DFT results

With DFT-PBEsol, we obtain for monoclinic CdAg3 (C2/m, No. 12) a heat of formation of 0.0 eV/atom.

Calculations on tetragonal Tl2GeI4 (I4/mmm, No. 139) with PET-OMAD-S (machine-learned potential) yield a heat of formation of -0.6 eV/atom.

Calculations on monoclinic C7H5BrO2 (P21, No. 4) with DFT-r2SCAN (remark: doubtful: it includes the strain energy of another functional's geometry) yield a heat of formation of -0.3 eV/atom.

Calculations on SnGe3C6 (I-4m2) with TPSS yield a heat of formation of 0.9 eV/atom.

With DFT (LDA), we obtain for orthorhombic HfCuGa2 (Cmcm, No. 63) (remark: doubtful: it includes the strain energy of another functional's geometry) a heat of formation of -0.4 eV/atom.

With DFT-r2SCAN, we obtain for tetragonal HfW2CrN2 (P4mm, No. 99) a heat of formation of -0.7 eV/atom.

Calculations on trigonal Ag3RhCo6 (P3m1, No. 156) with MACE-MPA-0 (machine-learned potential) yield a heat of formation of 0.3 eV/atom.

Calculations on tetragonal Sc3Ag2 (I4/mmm, No. 139) with DFT-r2SCAN yield a heat of formation of -0.1 eV/atom.

Calculations on rhombohedral NaSbSeTe (R3m, No. 160) with PET-OMAD-S (machine-learned potential) yield a heat of formation of -0.5 eV/atom.

Calculations on rhombohedral Ni2CuSn4 (R-3m, No. 166) with DFT (LDA) (remark: doubtful: it includes the strain energy of another functional's geometry) yield a heat of formation of -0.2 eV/atom.

Calculations on trigonal Sn2TaSe4Te2 (P3m1, No. 156) with r2SCAN+rVV10 yield a heat of formation of -0.2 eV/atom.

With rVV10, we obtain for rhombohedral Cu2RhF6 (R-3, No. 148) a heat of formation of -1.5 eV/atom.

With PET-OMat-S (machine-learned potential), we obtain for orthorhombic CSe2 (Cmce, No. 64) (remark: doubtful: it includes the strain energy of another functional's geometry) a heat of formation of 0.7 eV/atom.

Calculations on triclinic Cu2CdSnSeS3 (P1, No. 1) with SevenNet-l3i5 (machine-learned potential) yield a heat of formation of -0.4 eV/atom.

Calculations on Ba5Bi2OSe (P4/mmm) with DFT-r2SCAN yield a heat of formation of -1.8 eV/atom.

With LAK, we obtain for K2SiBr6 (I4/m) a heat of formation of -1.4 eV/atom.